Calculated properties

baddeleyite-type HfO2, aluminum–tungsten complex (AlHf–WHf), most stable configuration of each charge state; DD-r²SCAN (remark: the supercell may bias an open shell's anisotropy; not checked against measurements); lowest principal elastic dipole moment at charge -1 and EF = Ev (positive sign: defect expands the lattice) -20.7 eV; second-largest principal value of the elastic dipole tensor Pij at q = -1 with the Fermi level at the valence band edge (positive sign for expansion) -6.6 eV; P_max(q = -1, EF = E_VBM), largest eigenvalue of the elastic dipole tensor (positive = expansion) -5.3 eV
cubic Y2O3 in Ia-3, vanadium (V, which isn't a vacancy) on Y's site, in its lowest form at each charge; HSE06 (remark: the supercell may bias an open shell's anisotropy; not checked against measurements); lowest principal value of the force dipole tensor at defect charge q = 0 (positive when it dilates the crystal) -12.3 eV; intermediate eigenvalue of the elastic dipole tensor in charge state 0 (positive for lattice expansion) -12.3 eV; largest principal value of the elastic dipole tensor in charge state 0 (positive for lattice expansion) -9.3 eV
monoclinic ZrO2 in P21/c, Y on Zr's site next to interstitial H, in its lowest form at each charge; HSE06 (remark: not checked against measurements); lowest principal value of the force dipole tensor at defect charge q = 0 (positive when it dilates the crystal) 5.1 eV; intermediate eigenvalue of the elastic dipole tensor in charge state 0 (positive for lattice expansion) 9.0 eV; largest principal value of the elastic dipole tensor in charge state 0 (positive for lattice expansion) 14.0 eV
alpha-Al2O3, nitrogen–zirconium complex (NO–ZrAl), most stable configuration of each charge state; HSE06 (remark: the supercell may bias an open shell's anisotropy; not checked against measurements); lowest principal elastic dipole moment at charge +1 and EF = Ev (positive sign: defect expands the lattice) 16.3 eV; second-largest principal value of the elastic dipole tensor Pij at q = +1 with the Fermi level at the valence band edge (positive sign for expansion) 19.8 eV; P_max(q = +1, EF = E_VBM), largest eigenvalue of the elastic dipole tensor (positive = expansion) 23.8 eV
β-Ga2O3 in C2/m, iron–hydrogen complex (Fe_Ga–H_i), most stable configuration of each charge state; DD-r²SCAN (remark: the supercell may bias an open shell's anisotropy; not checked against measurements); lowest principal value of the force dipole tensor at defect charge q = 0 (positive when it dilates the crystal) 3.4 eV; intermediate eigenvalue of the elastic dipole tensor in charge state 0 (positive for lattice expansion) 9.5 eV; largest principal value of the elastic dipole tensor in charge state 0 (positive for lattice expansion) 10.0 eV
4H-SiC in P6_3mc, carbon–silicon complex (CSi–SiC), most stable configuration of each charge state; DD-r²SCAN (remark: not checked against measurements); lowest principal value of the force dipole tensor at defect charge q = 0 (positive when it dilates the crystal) 6.5 eV; intermediate eigenvalue of the elastic dipole tensor in charge state 0 (positive for lattice expansion) 7.0 eV; largest principal value of the elastic dipole tensor in charge state 0 (positive for lattice expansion) 7.6 eV
wurtzite GaN, boron–beryllium complex (B_Ga–Be_i), most stable configuration of each charge state; r2SCAN (remark: not checked against measurements); lowest principal elastic dipole moment at charge +2 and EF = Ev (positive sign: defect expands the lattice) -10.7 eV; second-largest principal value of the elastic dipole tensor Pij at q = +2 with the Fermi level at the valence band edge (positive sign for expansion) -2.5 eV; P_max(q = +2, EF = E_VBM), largest eigenvalue of the elastic dipole tensor (positive = expansion) 8.8 eV
zircon-type HfSiO4, cobalt at an interstitial site (Co_i), ground-state configuration along the migration path; r2SCAN (remark: a rival form or path lies close; the supercell may bias an open shell's anisotropy; not checked against measurements); lowest principal value of the force dipole tensor at defect charge q = 0 (positive when it dilates the crystal) 5.6 eV; intermediate eigenvalue of the elastic dipole tensor in charge state 0 (positive for lattice expansion) 9.4 eV; largest principal value of the elastic dipole tensor in charge state 0 (positive for lattice expansion) 16.0 eV
quartz (SiO2) in P3_221, gold substitutional on silicon (AuSi), most stable configuration of each charge state; HSE06 (remark: depends on the cell's size; not checked against measurements); lowest principal elastic dipole moment at charge -1 and EF = Ev (positive sign: defect expands the lattice) -3.8 eV; second-largest principal value of the elastic dipole tensor Pij at q = -1 with the Fermi level at the valence band edge (positive sign for expansion) 8.1 eV; P_max(q = -1, EF = E_VBM), largest eigenvalue of the elastic dipole tensor (positive = expansion) 20.4 eV
cubic InP in F-43m, tin–hydrogen complex (Sn_In–H_i), most stable configuration of each charge state; DD-r²SCAN (remark: the pair may not be bound); lowest principal elastic dipole moment at charge +2 and EF = Ev (positive sign: defect expands the lattice) 6.2 eV; second-largest principal value of the elastic dipole tensor Pij at q = +2 with the Fermi level at the valence band edge (positive sign for expansion) 6.4 eV; P_max(q = +2, EF = E_VBM), largest eigenvalue of the elastic dipole tensor (positive = expansion) 9.6 eV
zinc-blende CdTe, vacancy–hydrogen complex (V_Te–H_i), most stable configuration of each charge state; r2SCAN (remark: not checked against measurements); lowest principal elastic dipole moment at charge -1 and EF = Ev (positive sign: defect expands the lattice) -12.6 eV; second-largest principal value of the elastic dipole tensor Pij at q = -1 with the Fermi level at the valence band edge (positive sign for expansion) -12.4 eV; P_max(q = -1, EF = E_VBM), largest eigenvalue of the elastic dipole tensor (positive = expansion) -6.9 eV
2H-AlN, vanadium substitutional on aluminum, most stable configuration of each charge state; r2SCAN (remark: not checked against measurements); lowest principal elastic dipole moment at charge +2 and EF = Ev (positive sign: defect expands the lattice) -3.8 eV; second-largest principal value of the elastic dipole tensor Pij at q = +2 with the Fermi level at the valence band edge (positive sign for expansion) -3.8 eV; P_max(q = +2, EF = E_VBM), largest eigenvalue of the elastic dipole tensor (positive = expansion) 12.1 eV